When monoclinic MnCO3 (P2/c, #13) is calculated with r2SCAN+U, the nearest-neighbour C–O distance is 1.28 Å and the nearest-neighbour Mn–O distance is 2.16 Å.
We ran r2SCAN+rVV10 on orthorhombic CsGaBr4 (Pnma, #62) and found that its nearest-neighbour Ga–Br distance is 2.32 Å and its nearest-neighbour Cs–Br distance is 3.66 Å.
We ran r2SCAN on tetragonal La2PdCu3As4 (P-4m2, #115) and found that its nearest-neighbour Cu–As distance is 2.39 Å, its nearest-neighbour Pd–As distance is 2.57 Å and its nearest-neighbour La–As distance is 3.27 Å.
We ran r2SCAN on orthorhombic TaMo2Si6 (C222, #21) and found that its nearest-neighbour spacing d(Si–Si) is 2.53 Å, its nearest-neighbour Mo–Si distance is 2.55 Å and its nearest-neighbour Ta–Si distance is 2.59 Å.
We ran r2SCAN on Mg6Zn5In (P2/m) and found that its nearest-neighbour Mg–Zn distance is 2.80 Å and its nearest-neighbour Mg–In distance is 2.96 Å.
We ran r2SCAN on tetragonal ordered Hf0.5Zr1.5Au (P4mm, #99) and found that its nearest-neighbour Hf–Au distance is 2.91 Å and its nearest-neighbour Zr–Au distance is 2.98 Å.
When orthorhombic CoNi3As2 (Ibam, #72) is calculated with r2SCAN, the nearest-neighbour Ni–As distance is 2.28 Å and the nearest-neighbour Co–As distance is 2.32 Å.
We ran r2SCAN+rVV10 on C22H24N4O4Zn (P-1) and found that its nearest-neighbour H–C distance is 1.08 Å, its nearest-neighbour C–O distance is 1.27 Å, its nearest-neighbour N–C distance is 1.29 Å, its nearest-neighbour spacing d(C–C) is 1.38 Å and its nearest-neighbour Zn–O distance is 2.04 Å.
When orthorhombic Ti6O (Cmmm, #65) is calculated with r2SCAN, the nearest-neighbour Ti–O distance is 2.04 Å and the nearest-neighbour spacing d(Ti–Ti) is 2.55 Å.
We ran r2SCAN on tetragonal Ca4YAg5 (P4/mmm, #123) and found that its nearest-neighbour Y–Ag distance is 3.09 Å and its nearest-neighbour Ca–Ag distance is 3.17 Å.
We ran r2SCAN+rVV10 on KLu5S8 (C2/m) and found that its nearest-neighbour Lu–S distance is 2.60 Å and its nearest-neighbour K–S distance is 3.45 Å.
We ran r2SCAN+rVV10 on hexagonal Fr4K2BiSb (P-6m2, #187) and found that its nearest-neighbour K–Bi distance is 3.62 Å, its nearest-neighbour K–Sb distance is 3.62 Å, its nearest-neighbour spacing d(Fr–Fr) is 4.04 Å and its nearest-neighbour Fr–Sb distance is 4.11 Å.
We ran r2SCAN+rVV10 on CsAg2Br3 (Cmcm) and found that its nearest-neighbour Ag–Br distance is 2.65 Å and its nearest-neighbour Cs–Br distance is 3.66 Å.
We ran r2SCAN on tetragonal Ni5InAs (P4/mmm, #123) and found that its nearest-neighbour Ni–As distance is 2.32 Å, its nearest-neighbour Ni–In distance is 2.63 Å and its nearest-neighbour spacing d(Ni–Ni) is 2.63 Å.
When tetragonal Mg5InGa (P4/mmm, #123) is calculated with r2SCAN, the nearest-neighbour Mg–Ga distance is 2.77 Å, the nearest-neighbour spacing d(Mg–Mg) is 3.16 Å and the nearest-neighbour Mg–In distance is 3.18 Å.
When tetragonal UCu2Ge2 (I4/mmm, #139) is calculated with r2SCAN, the nearest-neighbour Cu–Ge distance is 2.43 Å and the nearest-neighbour U–Ge distance is 3.15 Å.